Compound; Case; Theory; Length of the Si–B bond to the leaving group [Å]; Magnitude of the imaginary vibrational frequency [1/cm]
first transition state in the aqueous cleavage of the Si-B bond of SiH2(OH)-BH3⁻ (a cluster model of boron-doped silicon) by HF; "3 further explicit waters, etchant at 1 mol/L, direct path with no adduct; at this point: H transfer"; B3LYP-D4/C-PCM; 2.002; 543